Calculated properties

With HSE06 on r²SCAN geometries, we obtain for an In atom (bonded to 6 O at 2.11 to 2.29 Å) in amorphous In-Ga-Zn oxide (In:Ga:Zn = 2:1:1) (defect-free, quenched sample 8) (remark: such values missed their lab check, which had only other elements; a learned potential made the glass) a ¹¹⁵In NMR quadrupolar coupling parameter C_Q of 254 MHz.
Calculations on Ta on Si's site in zinc-blende SiGe (space group F-43m) (an ordered alloy, charge 0, spin 1/2, about D2d symmetry) with PBEsol on HSE06 geometries yield a sum of Ge atomic spin populations of 0.20 electrons, a sum of Si atomic spin populations of 0.15 electrons and a sum of Ta atomic spin populations of 0.65 electrons.
Calculations on an O atom (bonded to 2 In and 2 Zn; 4.00 Å from the defect) at an O vacancy holding one H (charge -1; as H on metal; the missing O was bonded to 1 Ga and 2 Zn; nearest metals Ga at 1.6 Å, Zn at 1.7 Å, Zn at 2.3 Å, Zn at 3.1 Å and Zn at 3.2 Å) in amorphous In-Ga-Zn oxide (In:Ga:Zn = 1:1:4) with HSE06 on r²SCAN geometries (remark: such values missed their lab check; a learned potential made the glass; metals trap two of the electrons, and in HSE06 such forms are almost never as stable as charge +1) yield a C_Q(¹⁷O) of 3.88 MHz.
With DD-PBE0 on HSE06 geometries, we obtain for a pair made of substitutional Sn and substitutional Pt in Si (charge -1, spin 1/2, about C1 symmetry, nucleus: Si with 4 Si at 2.35 to 2.37 Å, 3.86 Å from the atom with the most spin) (remark: sensitive to the k-mesh; rough, as it's sensitive to the k-mesh; the isotropic part lacks core polarization) a ²⁹Si isotropic hyperfine coupling constant of -24.7 MHz and a ²⁹Si dipolar hyperfine coupling T (A∥ = a_iso + 2T) of -2.95 MHz.
Calculations on Ga vacancy near the pseudomorphic Al0.25Ga0.75N/GaN(0001) interface (6.1 Å deep in Al0.25Ga0.75N, from interface 2 (N-polar (000-1) GaN against Al0.25Ga0.75N), 4-fold N coordinated) with TASK (remark: one site in one model; one charge is only metastable; the defect moves or rebonds away from this site; includes a wider rearrangement of the stack; a broken-symmetry spin state; the same calculation in HSE06 missed its lab check) yield a (+2/+1) charge transition level above the VBM of GaN of -0.41 eV.
Calculations on an O atom (bonded to 3 Ga; 3.41 Å from the defect) at an O vacancy holding one H (charge -1; as H on metal; the missing O was bonded to 3 Ga; nearest metals Ga at 1.7 Å, Ga at 1.7 Å, Ga at 1.7 Å, Ga at 3.5 Å and Ga at 3.7 Å) in amorphous In-Ga-Zn oxide (In:Ga:Zn = 1:4:1) with DFT (r2SCAN) (remark: not checked against measurements; a learned potential made the glass; metals trap two of the electrons, and in HSE06 such forms are almost never as stable as charge +1; without the cell's charged background, about 0.2 eV higher per unit of positive charge; with the core hole its sign may differ) yield an O 1s binding energy shift without final-state effects, relative to the O average in the defect-free film of -0.53 eV and an O 1s binding energy shift in the initial-state approximation, relative to the same atom without the defect of -0.13 eV.
With r²SCAN+rVV10, we obtain for NH2/NH-bearing a-Si3N4 + 3.4 HF(ads)/nm² in a rearranged geometry (1.16 nm² surface cell) (remark: a rebuilt layer, which a real surface needn't reach; one patch of a glass that a learned potential made; the starting surface has a lower form) a Q_Bader (mean, after modification) of surface N bonded to 1 added H of -1.91 e.
Calculations on the B interstitial in ZrSi2 (space group Cmcm) (kick-out configuration with B on the Si site, in equilibrium with 1 bar B2H6 and 1 bar H2, provided no compound precipitates) with PBEsol on rescaled r²SCAN geometries (remark: not checked against measurements) yield a log₁₀ c_eq (dissolved B atoms per host atom, T = 100 °C) of -25.1, a log₁₀ c_eq (dissolved B atoms per host atom, T = 400 °C) of -11.7 and a log₁₀ c_eq (dissolved B atoms per host atom, T = 800 °C) of -5.4.
With hybrid DFT (HSE06), we obtain for Mg on the Sn site in rutile SnO2 (total magnetization (μB): 3 for q = +1, 2 for q = 0) (remark: the same atoms are lower as another defect; the spin is unsure; such energies were too low in their lab check) an E_em for electron capture at q = +1 (vertical, if radiative) of 1.38 eV and a Franck-Condon photoionization energy for hole release from charge +1 of 1.48 eV.
With B3LYP-D4/C-PCM, we obtain for the first intermediate in the aqueous cleavage of the Si-Si bond of SiH(OH)2-SiH3 (a cluster model of silicon) by HF with H3O⁺ (3 further explicit waters, etchant at 1 mol/L, its parts already together, associative path; at this point: adduct) a silicon–silicon separation along the bond to the leaving group of 2.359 angstrom, a Si-F bond length (entering group) of 1.758 angstrom and a ∠(new bond, bond to LG) of 92 deg.
Calculations on Sc on Hf's site next to Sc on Hf's site in HfZrO4 (space group Pc) (polar orthorhombic phase, Hf and Zr in alternate (001) planes, charge -1, spin 1/2, about C1 symmetry, nucleus: Sc with 7 O at 2.06 to 2.30 Å, part of the defect, 2.25 Å from the atom with the most spin) with DD-PBE0 on HSE06 geometries (remark: this charge is never the stable one) yield a net spin within the atom's Voronoi cell of -0.010 electrons.
With r²SCAN+rVV10, we obtain for the band of the antisymmetric deformation of CH3 bonded to N (3 modes per cell) at the reacting site after the step SiMe3(NMe2) → SiMe3* + NMe2* on O/Mo(110) (2×1), 0.5 ML in threefold hollow sites (cell area 1.1 nm²) (remark: such values missed their lab check in r2SCAN+rVV10; the product may have lower forms) a harmonic freq. (intensity-weighted avg.) of 1476 cm^-1 and a harmonic wavenumber after deuteration (H → D) of 1058 cm^-1.